Computed values

With SevenNet-0 (machine-learned potential), we obtain for LaNbO$_4$ [P2$_1$/c, No. 14] an enthalpy of formation of -3.02 eV per atom.
With SCAN, we obtain for LaScAl$_2$O$_6$ [I-42m, No. 121] (remark: doubtful: it includes the strain energy of another functional's geometry) an enthalpy of formation of -3.59 eV per atom.
Calculations on Ca$_2$TiNbO$_6$ [P4/mmm, No. 123] with r²SCAN yield an enthalpy of formation of -3.20 eV per atom.
With GGA-PBEsol, we obtain for AgCuAuSn [F-43m, No. 216] an enthalpy of formation of 0.01 eV per atom.
With LDA, we obtain for ZrTi$_3$Si$_8$ [C222, No. 21] (remark: doubtful: it includes the strain energy of another functional's geometry) an enthalpy of formation of -0.64 eV per atom.
With LDA, we obtain for SbNbSe$_4$ [P-6m2, No. 187] an enthalpy of formation of -0.39 eV per atom.
With LDA, we obtain for Cs$_4$CaPb$_3$Br$_{12}$ [Im-3m, No. 229] (remark: doubtful: it includes the strain energy of another functional's geometry) an enthalpy of formation of -1.68 eV per atom.
With LDA, we obtain for Ir$_2$GeSi [Pmn2$_1$, No. 31] (remark: doubtful: it includes the strain energy of another functional's geometry) an enthalpy of formation of -0.48 eV per atom.
With GGA-PBE, we obtain for ZrMoN$_2$ [P-3m1, No. 164] an enthalpy of formation of -0.83 eV per atom.
Calculations on Ga$_3$N$_2$Sb [P3m1, No. 156] with r²SCAN (remark: doubtful: it includes the strain energy of another functional's geometry) yield an enthalpy of formation of -0.28 eV per atom.
Calculations on LaNiInGa [Cmmm, No. 65] with GGA-PBEsol yield an enthalpy of formation of -0.53 eV per atom.
With GGA-PBE, we obtain for HfVP [Pnma, No. 62] an enthalpy of formation of -1.08 eV per atom.